Crystal & Space group & System & Method & Work function φ [eV] & experiment \\
\hline
Pd3MnGe2 & Pnma & (111) surface plane & r2SCAN meta-GGA & 4.4 & - \\
Zn3Hf & P63/mmc & (21-30) surface plane & r²SCAN+rVV10 & 4.5 & - \\
Tm2Ho3S6 & C2/m & (10-1) surface plane & r2SCAN meta-GGA & 2.6 & - \\
Bi6La5Sr & C2/m & (131) surface plane & r²SCAN+rVV10 & 4.3 & - \\
α-diplatinum silicide & - & (101) surface plane & r2SCAN meta-GGA & 5.0 & Pt2Si (I4/mmm): work function 5.6 eV \\
Al3Au7Ca2 & P-6m2 & (11-22) surface plane & r2SCAN meta-GGA & 4.0 & - \\
Y4N3 & R-3m & (01-15) surface & r2SCAN meta-GGA & 2.7 & - \\
Y2Zn2Te & P-6m2 & (11-24) surface & r²SCAN+rVV10 & 3.5 & - \\
Cu5Ca & P6/mmm & (11-21) surface plane & r2SCAN meta-GGA & 3.8 & - \\
MgNi2Sn2 & Pmmn & (100) surface, no spin & r2SCAN meta-GGA & 4.5 & - \\
Y12Pd6Al & Im-3 & (110) surface & r2SCAN meta-GGA & 3.4 & - \\
NiHf2 & I4/mcm & (101) surface plane, without spin polarization & r2SCAN meta-GGA & 3.7 & - \\